formula; space group; system; theory; remark; result
Ca3Mg2Al intermetallic; P4/mmm; -; r2SCAN+SOC; -; volume per atom 29.2 Å^3/atom
ClInLa2S4; C2/m; -; PBEsol; doubtful; "ε∞ (isotropic average) 8.154; direction-averaged n(0) 2.856"
AsBa2I; R-3m; -; PBEsol; -; theoretical E_gap 1.07 eV
YHf2N3; I4/mmm; -; optB88-vdW; -; volume per atom 12.5 Å^3/atom
Ta2W2Cu intermetallic; I4/mmm; -; PBEsol+SOC; -; average DOS within approximately ±0.2 eV of the Fermi level 0.646 states/eV per atom
LaPdP; F-43m; -; AM05; -; "elastic stiffness constant C44 0.35 GPa; Hill-averaged Poisson ratio 0.463"
ScAl4P5; I-4; on the lattice of ScAl4As5; PBEsol; -; frequency of the lowest Γ-point optical mode (negative values denote imaginary frequencies) 136.2 cm⁻¹
GeAs2STe3; R3m; -; rVV10; -; enthalpy of formation -0.08 eV per atom
magnesium mercury zinc telluride MgHg2ZnTe4; P3m1; sheared by +2.25% between the [11-20] and [0001] axes; LDA; doubtful: the gap is so narrow that the bands may be crossed or inverted; theoretical E_gap 0.02 eV
Sr4As2HBr; R-3m; -; PBEsol; -; compression modulus 26 GPa
cubic perovskite BaMoO3; Pm-3m; ε_[001] = -0.5%, uniaxial; LAK; -; "average DOS within approximately ±0.2 eV of the Fermi level 0.420 states/eV per atom; E_strain -0.654 meV/atom; uniaxial stress (tension positive) -0.459 GPa"
Sc3MgGa2 intermetallic; P4/mmm; same cell size and shape as Sc3ZnGa2; PBEsol; -; theoretical E_gap 0.00 eV